First-principles data

Ru$_5$Co (space group R32, no. 155), (10-10) face, 8.0 Å film | DFT-r2SCAN | mean distance to the nearest neighbour 2.546 Å | distance between the film's outermost nuclei 6.563 Å | shortest distance between two atoms 2.489 Å
HfPtSi (space group Pnma, no. 62), bismuth substitutional on hafnium ($\mathrm{Bi_{Hf}}$), 1 in 8 | DFT-r2SCAN | substitution energy 4.89 eV
K$_3$NaO$_2$ (space group P-3m1, no. 164) | DFT-HSE06 | volume 27.5 Å³ per atom
Nb$_4$N$_5$ (space group I4/m, no. 87), (110) face, 9.7 Å film | r²SCAN+SOC | density of states within about 0.2 eV of the Fermi level 0.205 states/eV per atom
CaLaBi$_6$ (space group P4/mmm, no. 123), silicon substitutional on bismuth ($\mathrm{Si_{Bi}}$) (next to 8 Bi and 4 Ca), 1 in 24 | DFT-r2SCAN | density of states within about 0.4 eV of the Fermi level 0.549 states/eV per atom
AgCu5 (space group Amm2), (110) surface, 4.4 Å film | DFT-r2SCAN | mean distance to the nearest neighbour 2.432 Å | distance between the film's outermost nuclei 3.203 Å | shortest distance between two atoms 2.391 Å
Sc$_2$AsSb (space group R-3m, no. 166), (11-20) face, 7.9 Å film | DFT-PBEsol | theoretical band gap 0.00 eV
SrCaHgP2 (space group Cmc21) | MACE-MPA-0 (machine-learned potential) | shear modulus (Hill average) 27.70 GPa | Young's modulus (Hill average) 70.08 GPa | Poisson's ratio (Hill average) 0.265 | longitudinal speed of sound in a polycrystal 4.113 km/s | transverse speed of sound in a polycrystal 2.325 km/s | elastic Debye temperature 262.3 K
KTaO$_3$ (potassium metatantalate) (space group Cmmm, no. 65), neutral missing tantalum atom ($\mathrm{v_{Ta}}$), 40-atom cell | PBEsol+SOC | net spin moment of the cell 1.001 μB | largest spin moment on one atom 0.337 μB | largest orbital moment on one atom, in size 0.000 μB
ScPt$_2$Sn (space group P6$_3$/mmc, no. 194), neutral platinum interstitial ($\mathrm{Pt_{i}}$), 32-atom cell | DFT-r2SCAN | largest shift of a host atom 0.463 Å
Sr$_2$Ni$_3$Pd$_3$Sn (space group P1, no. 1) | optB86b-vdW | density of states within about 0.4 eV of the Fermi level 0.777 states/eV per atom
Ba2MgBi2 (space group C2/c), Na substituting for Mg, 1 in 6 | DFT-r2SCAN | substitution energy 0.69 eV
Y3Ag8 (space group C2/m), (110) surface, 7.6 Å film | DFT-PBEsol (remark: doubtful: the cells may differ in a second way, such as a distortion that only some of them made, so their differences needn't come from the stated change) | work function 3.88 eV
ZnC$_2$O$_4$ (zinc(II) oxalate) (space group P2$_1$/c, no. 14), cadmium substitutional on zinc ($\mathrm{Cd_{Zn}}$), 1 in 4 | HSE06+D3(BJ) | theoretical widest gap near the Fermi level 5.056 eV | theoretical gap between filled and empty levels 5.056 eV
CaTlTeI (space group R3m, no. 160), two-dimensional structure, 1 layer | rVV10 (remark: doubtful) | ionization potential 6.04 eV
Ru$_3$CoAl$_4$ (space group I4/mmm, no. 139), (100) face, 6.2 Å film | vdW-DF-cx | net magnetic moment 0.12 μB per atom
Ag2In2S3O (space group Pm) | SevenNet-l3i5 (machine-learned potential) | elastic Debye temperature 208.4 K
AuGaS$_2$ (space group Cc, no. 9), (010) face, 16.8 Å film | DFT-r2SCAN | theoretical band gap 1.91 eV
HfSn$_3$S$_7$Te (space group P3m1, no. 156) | HISS | density of states within about 0.4 eV of the Fermi level 0.081 states/eV per atom
Ni$_3$GeTe$_2$ (space group P6$_3$/mmc, no. 194) | r²SCAN+D3(BJ) | volume 17.9 Å³ per atom
MgYAl (space group P-62m, no. 189), (10-10) face, 12.6 Å film | PET-OMAD-S (machine-learned potential) | surface energy 1.32 J/m²
Ta$_3$WMo$_2$ (space group P4/mmm, no. 123), (110) face, 4.5 Å film | DFT-r2SCAN | surface energy 2.99 J/m²
BaCaLa (space group P4/nmm, no. 129) | DFT-PBEsol (remark: without LO-TO splitting) | highest zone-center phonon frequency 136 cm⁻¹
NaAgGaAlO$_4$ (space group I-4, no. 82) | DFT-HSE06 | volume 13.0 Å³ per atom